Formula, Symmetry, Method, Remark, Result
Ir₂CoPt, "P4mm, #99", PET-OMat-S (machine-learned potential), -, "second-order elastic constant C44 159.3 GPa; ν_VRH 0.248; isotropic aggregate VP 4.690 km s⁻¹; speed of sound (shear waves, polycrystal) 2.715 km s⁻¹; ΘD (elastic) 372.9 K"
Mn4ZnGaC2, P-6m2, PET-OMat-S (machine-learned potential), -, "second-order elastic constant C44 92.19 GPa; ν_VRH 0.265; isotropic aggregate VP 6.171 km s⁻¹; speed of sound (shear waves, polycrystal) 3.492 km s⁻¹; ΘD (elastic) 517.4 K"
ZnSn₂Bi, "R3m, #160", PET-MAD-S 1.6 (machine-learned potential), -, "second-order elastic constant C44 20.46 GPa; ν_VRH 0.372; isotropic aggregate VP 2.959 km s⁻¹; speed of sound (shear waves, polycrystal) 1.334 km s⁻¹; ΘD (elastic) 149.2 K"
Ti2Cr2C3, R-3m, MACE-MPA-0 (machine-learned potential), doubtful: the cell is unstable against strain in DFT, "second-order elastic constant C44 49.97 GPa; ν_VRH 0.334; isotropic aggregate VP 7.564 km s⁻¹; speed of sound (shear waves, polycrystal) 3.779 km s⁻¹; ΘD (elastic) 576.5 K"
ThPt₂Si₂, "Fmmm, #69", SevenNet-l3i5 (machine-learned potential), -, "second-order elastic constant C44 61.59 GPa; ν_VRH 0.371; isotropic aggregate VP 4.131 km s⁻¹; speed of sound (shear waves, polycrystal) 1.870 km s⁻¹; ΘD (elastic) 238.9 K"
Zr₄ZnSb, "P4/mcc, #124", PET-MAD-S 1.6 (machine-learned potential), -, "second-order elastic constant C44 69.28 GPa; ν_VRH 0.284; isotropic aggregate VP 4.834 km s⁻¹; speed of sound (shear waves, polycrystal) 2.657 km s⁻¹; ΘD (elastic) 316.7 K"
Li2BaSiTe4, I-42m, PET-MAD-S 1.6 (machine-learned potential), -, "second-order elastic constant C44 14.94 GPa; ν_VRH 0.272; isotropic aggregate VP 3.266 km s⁻¹; speed of sound (shear waves, polycrystal) 1.828 km s⁻¹; ΘD (elastic) 191.7 K"
CaScB4, P6/mmm, PET-OMAD-S (machine-learned potential), -, "second-order elastic constant C44 104.0 GPa; ν_VRH 0.164; isotropic aggregate VP 9.769 km s⁻¹; speed of sound (shear waves, polycrystal) 6.191 km s⁻¹; ΘD (elastic) 915.7 K"
MgSc₂Pd₃, "P4/mmm, #123", MACE-MPA-0 (machine-learned potential), -, "second-order elastic constant C44 44.03 GPa; ν_VRH 0.338; isotropic aggregate VP 4.497 km s⁻¹; speed of sound (shear waves, polycrystal) 2.224 km s⁻¹; ΘD (elastic) 286.1 K"
Zr₂TiSi₂, "P4/mbm, #127", PET-OMAD-S (machine-learned potential), -, "second-order elastic constant C44 99.24 GPa; ν_VRH 0.268; isotropic aggregate VP 6.367 km s⁻¹; speed of sound (shear waves, polycrystal) 3.586 km s⁻¹; ΘD (elastic) 459.8 K"
Sr4Pt2Au, R-3m, PET-OMat-S (machine-learned potential), -, second-order elastic constant C44 22.01 GPa; ν_VRH 0.299
Sr4Zn3HgO8, R-3m, MACE-MPA-0+D3(BJ) (machine-learned potential), -, second-order elastic constant C44 2.48 GPa; Γ-point frequency of the computational cell's topmost phonon branch 736.1 cm^-1; mixing energy relative to SrZnO₂ and SrHgO₂ in the R3̄m structure 0.904 meV per atom; ν_VRH 0.405